First-principles data

low-density amorphous InGaZnO4 (5.53 g/cm³), In atom (neighbours O at 2.09, 2.12, 2.22 and 2.32 Å; H at 2.13 Å; nearest metal Zn at 3.00 Å; 2.13 Å from the defect) with the most spin in its sphere at an O vacancy holding one H (charge 0; as H on metal; the missing O was bonded to 1 In and 2 Ga; nearest metals Ga at 1.7 Å, In at 2.3 Å, Ga at 2.5 Å, Ga at 3.5 Å and Zn at 3.6 Å) | HSE06 on r2SCAN geometries (remark: a learned potential made the glass; it may ionize in a larger cell; this form is never the stable one in HSE06) | s-orbital spin population in the atom's PAW sphere 0.131 electrons | p-orbital spin population in the atom's PAW sphere 0.062 electrons | nd↑ − nd↓ in the atom's PAW sphere 0.009 electrons
amorphous oxide with a metal composition of In:Ga:Zn = 1:2:1, O atom (neighbours In at 2.12 Å (which has 5 O), In at 2.14 Å (5 O), Zn at 2.14 Å (5 O), In at 2.23 Å (6 O); 3.18 Å from the defect) at an O vacancy (charge +1; the missing O was bonded to 1 In, 2 Ga and 1 Zn; nearest metals Ga at 1.8 Å, In at 1.9 Å, Ga at 2.5 Å, Zn at 2.6 Å and Ga at 3.8 Å) | r2SCAN (remark: a learned potential made the glass; this form is never the stable one in HSE06) | s-orbital spin population in the atom's PAW sphere 0.003 electrons | p-orbital spin population in the atom's PAW sphere 0.050 electrons
amorphous oxide with a metal composition of In:Ga:Zn = 2:1:2, In atom (neighbours O at 2.10, 2.10, 2.11, 2.17 and 2.32 Å; nearest metal Zn at 3.08 Å; 5.3 Å from the defect) at an O vacancy (charge +1; the missing O was bonded to 3 In; nearest metals In at 2.1 Å, In at 2.2 Å, In at 2.6 Å, In at 3.3 Å and Zn at 3.5 Å) | HSE06 on r2SCAN geometries (remark: a learned potential made the glass; this form is never the stable one in HSE06) | s-orbital spin population in the atom's PAW sphere 0.002 electrons | p-orbital spin population in the atom's PAW sphere 0.000 electrons | nd↑ − nd↓ in the atom's PAW sphere 0.000 electrons
amorphous oxide with a metal composition of In:Ga:Zn = 1:1:2, Ga atom (neighbours O at 1.88, 1.93, 1.93 and 2.07 Å; nearest metal Zn at 2.81 Å; 1.76 Å from the defect) at an O vacancy (charge +1; the missing O was bonded to 2 Ga and 1 Zn; nearest metals Ga at 1.5 Å, Ga at 1.8 Å, Zn at 2.0 Å, In at 3.2 Å and Zn at 3.2 Å) | LAK on r2SCAN geometries (remark: a learned potential made the glass; the structure isn't a minimum in HSE06; this form is never the stable one in HSE06) | s-orbital spin population in the atom's PAW sphere 0.019 electrons | p-orbital spin population in the atom's PAW sphere 0.046 electrons | nd↑ − nd↓ in the atom's PAW sphere 0.015 electrons
amorphous Ga-Zn mixed oxide with a molar Ga-to-Zn ratio of 1:5, H atom (neighbours Ga at 1.57 Å (which has 3 O); nearest O at 2.62 and 2.78 Å) at an O vacancy holding one H (charge 0; as H on metal; the missing O was bonded to 1 Ga and 2 Zn; nearest metals Ga at 1.6 Å, Zn at 2.1 Å, Zn at 2.9 Å, Zn at 3.1 Å and Zn at 3.5 Å) | r2SCAN (remark: a learned potential made the glass; this form is never the stable one in HSE06) | s-orbital spin population in the atom's PAW sphere 0.005 electrons
amorphous-phase In2O3, In atom (neighbours O at 2.08, 2.12, 2.14, 2.20, 2.30 and 2.35 Å; nearest metal In at 3.04 Å; 4.64 Å from the defect) at an O vacancy (charge +1; the missing O was bonded to 3 In; nearest metals In at 2.0 Å, In at 2.1 Å, In at 2.5 Å, In at 3.4 Å and In at 3.7 Å) | HSE06 on r2SCAN geometries (remark: a learned potential made the glass; this form is never the stable one in HSE06) | s-orbital spin population in the atom's PAW sphere 0.001 electrons | p-orbital spin population in the atom's PAW sphere 0.000 electrons | nd↑ − nd↓ in the atom's PAW sphere 0.000 electrons
amorphous In-Zn oxide (In:Zn = 1:2), In atom (neighbours O at 2.05, 2.12, 2.17 and 2.20 Å; nearest metal Zn at 2.93 Å; 2.05 Å from the defect) at an O vacancy (charge +1; the missing O was bonded to 1 In and 2 Zn; nearest metals Zn at 1.9 Å, Zn at 1.9 Å, In at 2.1 Å, Zn at 3.3 Å and Zn at 3.4 Å) | LAK on r2SCAN geometries (remark: a learned potential made the glass; this form is never the stable one in HSE06) | s-orbital spin population in the atom's PAW sphere 0.020 electrons | p-orbital spin population in the atom's PAW sphere 0.023 electrons | nd↑ − nd↓ in the atom's PAW sphere 0.012 electrons
amorphous oxide with a metal composition of In:Ga:Zn = 5:1:6, H atom (neighbours Zn at 1.70 Å (which has 4 O), In at 2.28 Å (4 O); nearest O at 2.39 and 2.46 Å) with the most spin in its sphere at interstitial H (charge 0; as H on metal; nearest metals Zn at 1.7 Å, In at 2.3 Å, In at 2.5 Å, In at 3.1 Å and Zn at 3.2 Å) | LAK on r2SCAN geometries (remark: a learned potential made the glass; the structure isn't a minimum in HSE06; this form is never the stable one in HSE06) | s-orbital spin population in the atom's PAW sphere 0.190 electrons
amorphous Ga-Zn mixed oxide with a molar Ga-to-Zn ratio of 1:1, Ga atom (neighbours O at 1.83, 1.85, 1.85 and 1.86 Å; nearest metal Zn at 3.05 Å; 4.88 Å from the defect) at an O vacancy (charge +1; the missing O was bonded to 3 Ga; nearest metals Ga at 1.8 Å, Ga at 2.0 Å, Ga at 2.1 Å, Zn at 3.3 Å and Zn at 3.6 Å) | HSE06 on r2SCAN geometries (remark: a learned potential made the glass; this form is never the stable one in HSE06) | s-orbital spin population in the atom's PAW sphere 0.003 electrons | p-orbital spin population in the atom's PAW sphere 0.003 electrons | nd↑ − nd↓ in the atom's PAW sphere 0.001 electrons
amorphous-phase Ga2O3, Ga atom (neighbours O at 1.90, 2.01, 2.01, 2.05 and 2.18 Å; H at 1.73 Å; nearest metal Ga at 2.96 Å; 1.73 Å from the defect) at an O vacancy holding one H (charge 0; as H on metal; the missing O was bonded to 3 Ga; nearest metals Ga at 2.2 Å, Ga at 2.4 Å, Ga at 2.6 Å, Ga at 3.1 Å and Ga at 3.3 Å) | LAK on r2SCAN geometries (remark: a learned potential made the glass; this form is never the stable one in HSE06) | s-orbital spin population in the atom's PAW sphere 0.002 electrons | p-orbital spin population in the atom's PAW sphere 0.002 electrons | nd↑ − nd↓ in the atom's PAW sphere 0.002 electrons
amorphous oxide with a metal composition of In:Ga:Zn = 1:3:6, In atom (neighbours O at 2.03, 2.11, 2.14, 2.19 and 2.41 Å; nearest metal Ga at 3.18 Å; 4.86 Å from the defect) at an O vacancy (charge +1; the missing O was bonded to 2 Ga and 2 Zn; nearest metals Ga at 1.8 Å, Zn at 2.2 Å, Zn at 2.4 Å, Ga at 3.0 Å and Zn at 3.1 Å) | LAK on r2SCAN geometries (remark: a learned potential made the glass; it may ionize in a larger cell; this form is never the stable one in HSE06) | s-orbital spin population in the atom's PAW sphere 0.005 electrons | p-orbital spin population in the atom's PAW sphere 0.002 electrons | nd↑ − nd↓ in the atom's PAW sphere 0.000 electrons
amorphous oxide with a metal composition of In:Ga:Zn = 10:1:1, Ga atom (neighbours O at 1.78, 1.80 and 1.86 Å; nearest metal Zn at 3.01 Å; 1.8 Å from the defect) at an O vacancy (charge +1; the missing O was bonded to 2 Ga and 1 Zn; nearest metals Ga at 1.8 Å, Ga at 1.9 Å, Zn at 2.1 Å, Ga at 3.2 Å and In at 3.5 Å) | LAK on r2SCAN geometries (remark: a learned potential made the glass; it may ionize in a larger cell; this form is never the stable one in HSE06) | s-orbital spin population in the atom's PAW sphere 0.031 electrons | p-orbital spin population in the atom's PAW sphere 0.048 electrons | nd↑ − nd↓ in the atom's PAW sphere 0.011 electrons
amorphous In-Zn oxide (In:Zn = 1:5), Zn atom (neighbours O at 1.96, 1.97, 2.06 and 2.31 Å; H at 1.73 Å; nearest metal Zn at 2.67 Å; 1.73 Å from the defect) at interstitial H (charge 0; as H on metal; nearest metals Zn at 1.7 Å, Zn at 1.7 Å, Zn at 2.6 Å, Zn at 2.8 Å and Zn at 2.9 Å) | HSE06 on r2SCAN geometries (remark: a learned potential made the glass; this form is never the stable one in HSE06) | s-orbital spin population in the atom's PAW sphere -0.007 electrons | p-orbital spin population in the atom's PAW sphere 0.013 electrons | nd↑ − nd↓ in the atom's PAW sphere 0.043 electrons
amorphous oxide with a metal composition of In:Ga:Zn = 3:2:1, In atom (neighbours O at 2.05, 2.06, 2.07 and 2.08 Å; nearest metal Zn at 3.11 Å; 4.8 Å from the defect) at an O vacancy (charge +1; the missing O was bonded to 1 In and 2 Ga; nearest metals Ga at 1.8 Å, Ga at 2.1 Å, In at 2.6 Å, Ga at 3.3 Å and Zn at 3.6 Å) | r2SCAN (remark: a learned potential made the glass; it may ionize in a larger cell; this form is never the stable one in HSE06) | s-orbital spin population in the atom's PAW sphere 0.004 electrons | p-orbital spin population in the atom's PAW sphere 0.001 electrons | nd↑ − nd↓ in the atom's PAW sphere 0.000 electrons
amorphous In-Ga mixed oxide with a molar In-to-Ga ratio of 1:5, Ga atom (neighbours O at 1.80, 1.83, 1.89 and 1.93 Å; nearest metal Ga at 3.06 Å; 4.47 Å from the defect) at interstitial H (charge 0; as H on metal; nearest metals Ga at 2.2 Å, In at 2.8 Å, Ga at 2.8 Å, Ga at 3.0 Å and Ga at 3.1 Å) | r2SCAN (remark: a learned potential made the glass; the structure isn't a minimum in HSE06; this form is never the stable one in HSE06) | s-orbital spin population in the atom's PAW sphere 0.001 electrons | p-orbital spin population in the atom's PAW sphere 0.003 electrons | nd↑ − nd↓ in the atom's PAW sphere 0.001 electrons
amorphous oxide with a metal composition of In:Ga:Zn = 2:3:1, In atom (neighbours O at 2.11, 2.11, 2.14, 2.17 and 2.19 Å; nearest metal Zn at 2.88 Å; 4.65 Å from the defect) at an O vacancy (charge +1; the missing O was bonded to 2 In and 1 Ga; nearest metals In at 2.3 Å, In at 2.4 Å, Ga at 2.9 Å, In at 3.0 Å and Zn at 3.4 Å) | HSE06 on r2SCAN geometries (remark: a learned potential made the glass; it may ionize in a larger cell; this form is never the stable one in HSE06) | s-orbital spin population in the atom's PAW sphere 0.009 electrons | p-orbital spin population in the atom's PAW sphere 0.000 electrons | nd↑ − nd↓ in the atom's PAW sphere 0.000 electrons
amorphous Ga-Zn mixed oxide with a molar Ga-to-Zn ratio of 1:2, Ga atom (neighbours O at 1.85, 1.87 and 1.95 Å; nearest metal Zn at 2.81 Å; 1.97 Å from the defect) with the most spin in its sphere at an O vacancy holding one H (charge 0; as H on metal; the missing O was bonded to 2 Ga and 1 Zn; nearest metals Zn at 1.9 Å, Ga at 2.0 Å, Ga at 2.0 Å, Zn at 2.5 Å and Ga at 3.3 Å) | r2SCAN (remark: a learned potential made the glass; it may ionize in a larger cell; this form is never the stable one in HSE06) | s-orbital spin population in the atom's PAW sphere 0.119 electrons | p-orbital spin population in the atom's PAW sphere 0.107 electrons | nd↑ − nd↓ in the atom's PAW sphere 0.011 electrons
amorphous oxide with a metal composition of In:Ga:Zn = 3:1:1, O atom (neighbours Ga at 1.85 Å (which has 5 O), Zn at 2.06 Å (5 O), In at 2.11 Å (4 O), In at 2.20 Å (6 O); 3.52 Å from the defect) at an O vacancy holding one H (charge 0; as H on metal; the missing O was bonded to 3 In; nearest metals In at 2.0 Å, In at 2.1 Å, In at 2.1 Å, Ga at 3.5 Å and In at 3.8 Å) | r2SCAN (remark: a learned potential made the glass; it may ionize in a larger cell; this form is never the stable one in HSE06) | s-orbital spin population in the atom's PAW sphere 0.011 electrons | p-orbital spin population in the atom's PAW sphere 0.076 electrons
amorphous In-Ga mixed oxide with a molar In-to-Ga ratio of 1:2, Ga atom (neighbours O at 1.79, 1.88 and 1.89 Å; nearest metal Ga at 2.73 Å; 2.04 Å from the defect) with the most spin in its sphere at an O vacancy (charge +1; the missing O was bonded to 3 Ga; nearest metals Ga at 1.8 Å, Ga at 2.0 Å, Ga at 2.2 Å, In at 3.3 Å and Ga at 3.4 Å) | HSE06 on r2SCAN geometries (remark: a learned potential made the glass; this form is never the stable one in HSE06) | s-orbital spin population in the atom's PAW sphere 0.086 electrons | p-orbital spin population in the atom's PAW sphere 0.101 electrons | nd↑ − nd↓ in the atom's PAW sphere 0.009 electrons
amorphous oxide with a metal composition of In:Ga:Zn = 1:3:2, O atom (neighbours Ga at 1.90 Å (which has 3 O), Ga at 1.92 Å (5 O), Zn at 2.04 Å (4 O); 3.08 Å from the defect) at an O vacancy holding one H (charge 0; as H on metal; the missing O was bonded to 2 Ga and 1 Zn; nearest metals Ga at 1.6 Å, Ga at 1.9 Å, Zn at 2.2 Å, Ga at 3.2 Å and Ga at 3.3 Å) | HSE06 on r2SCAN geometries (remark: a learned potential made the glass; this form is never the stable one in HSE06) | s-orbital spin population in the atom's PAW sphere 0.006 electrons | p-orbital spin population in the atom's PAW sphere 0.082 electrons